Computed values

r²SCAN predicts that an O atom (bonded to 1 In and 2 Ga; 3.30 Å from the defect) at an O vacancy holding two H (charge +2; as one H on metal and a hydroxyl; the missing O was bonded to 4 In; nearest metals In at 2.1 Å, In at 2.2 Å, In at 2.3 Å, In at 2.6 Å and In at 3.6 Å) in amorphous In-Ga oxide (In:Ga = 2:1) (remark: not checked against measurements; a learned potential made the glass; without the cell's charged background, about 0.2 eV higher per unit of positive charge; with the core hole its sign may differ) has an initial-state O 1s binding-energy shift (relative to its element's mean in the defect-free film) of -0.68 eV and an initial-state O 1s binding-energy shift (relative to the same atom without the defect) of 0.06 eV.